Compound	Symmetry	Functional	E_form [eV atom⁻¹]
TlPaTeO6	#163	r2SCAN meta-GGA	-2.01
CoSCl	#12	r²SCAN+rVV10	-0.72